formula; symmetry; system; method; remark; result
silica; No. 5; Ga substitutional on Si (site 2 of 3), 1/8 substitution; DFT (PBE); -; "net spin moment of the cell 1 μB; largest spin moment on one atom 0.111 μB"
boron nitride; No. 187; neutral N monovacancy (site 2 of 2), 36 atoms/cell; DFT-LDA; -; "net spin moment of the cell 0.906 μB; largest spin moment on one atom 0.103 μB"
Ba2ZrSnO6; No. 123; N substitutional on O (next to 2 Sn), 16.7% N substitution; r2SCAN meta-GGA; -; net spin moment of the cell 1 μB
In2AlN3; No. 156; neutral Al monovacancy, 24 atoms/cell; DFT (PBEsol); -; "net spin moment of the cell 2.993 μB; largest spin moment on one atom 0.457 μB"
half-Heusler ZrCoSb; -; neutral Sb-on-Co antisite, 24 atoms/cell; DFT (PBEsol); doubtful: the moment doesn't fit the electron count, so bands are partly filled on this k-mesh; "net spin moment of the cell 0.668 μB; largest spin moment on one atom 0.055 μB"
beta-silicon nitride; No. 176; Al substitutional on Si, 1/12 substitution; DFT (PBEsol); doubtful: the moment doesn't fit the electron count, so bands are partly filled on this k-mesh; "net spin moment of the cell 0.777 μB; largest spin moment on one atom 0.129 μB"
Mg3ZnO4; No. 166; N substitutional on O (next to 6 Mg), 1/36 substitution; PBE+U; -; "net spin moment of the cell 1 μB; largest spin moment on one atom 0.470 μB"
Ge3Si3N8; No. 159; neutral Si monovacancy, 28 atoms/cell; DFT-LDA; doubtful: the moment doesn't fit the electron count, so bands are partly filled on this k-mesh; "net spin moment of the cell 1.639 μB; largest spin moment on one atom 0.581 μB"
HZO; No. 88; N substitutional on O, 12.5% N substitution; mBJ; -; "net spin moment of the cell 1 μB; largest spin moment on one atom 0.589 μB"
cubic perovskite rubidium magnesium fluoride; -; neutral Rb monovacancy, 40 atoms/cell; PBE+D3; doubtful; "net spin moment of the cell 0.000 μB; largest spin moment on one atom 0.000 μB"
CsIO3; R3m; P substituting for O, 1 in 27; DFT-LDA; -; "net spin moment of the cell 1 μB; largest spin moment on one atom 0.713 μB"
Ga3Te2Se; No. 12; Fe substitutional on Ga (next to 1 Ga, 2 Se and 1 Te), 1/18 substitution; HSE06 hybrid DFT; -; "net spin moment of the cell 5 μB; largest spin moment on one atom 3.732 μB"
Sc4InN5; No. 166; neutral F at an interstitial site, 30 atoms/cell; r2SCAN meta-GGA; doubtful; "net spin moment of the cell 0.400 μB; largest spin moment on one atom 0.091 μB"
SiGeN2O; No. 4; As substitutional on O, 25% As substitution; PBE+D3(BJ); -; "net spin moment of the cell 1 μB; largest spin moment on one atom 0.925 μB"
wurtzite cadmium selenide; -; I substitutional on Se, 25% I substitution; DFT (PBEsol); doubtful; "net spin moment of the cell 0.009 μB; largest spin moment on one atom 0.002 μB"
H4AsF; No. 186; O substitutional on F, 1/6 substitution; r2SCAN meta-GGA; -; "net spin moment of the cell 1 μB; largest spin moment on one atom 0.429 μB"
ScGaAl6N8; No. 12; neutral N monovacancy (next to 4 Al, 1 Ga and 1 Sc), 48 atoms/cell; revTPSS; doubtful; net spin moment of the cell 1 μB
Sc4InGaN6; No. 12; neutral Sc monovacancy (site 2 of 2), 24 atoms/cell; revPBE; doubtful: the moment doesn't fit the electron count, so bands are partly filled on this k-mesh; "net spin moment of the cell 1.75 μB; largest spin moment on one atom 0.404 μB"
WMo3Te8; No. 44; neutral native Mo interstitial, 24 atoms/cell; RPBE; doubtful; "net spin moment of the cell 0.148 μB; largest spin moment on one atom 0.026 μB"
gallium selenide; -; Si substitutional on Ga in a sheet, 1/18 substitution; DFT (PBE); doubtful; "net spin moment of the cell 0.427 μB; largest spin moment on one atom 0.020 μB"
NaCu7O4; No. 12; Cl substitutional on O (4-fold site), 1/8 substitution; PBE+rVV10L; doubtful: the moment doesn't fit the electron count, so bands are partly filled on this k-mesh; "net spin moment of the cell 0.625 μB; largest spin moment on one atom 0.078 μB"
potassium tetrafluoroiodate; No. 69; Se substitutional on I, 1/4 substitution; DFT (PBEsol); -; "net spin moment of the cell 1 μB; largest spin moment on one atom 0.366 μB"
Al3GaO6; No. 146; Ti substitutional on Ga, 1/4 substitution; DFT (PBE); -; "net spin moment of the cell 1 μB; largest spin moment on one atom 0.779 μB"
Al3P2As; No. 156; neutral As monovacancy, 24 atoms/cell; DFT (PBE); doubtful: the moment doesn't fit the electron count, so bands are partly filled on this k-mesh; "net spin moment of the cell 0.778 μB; largest spin moment on one atom 0.038 μB"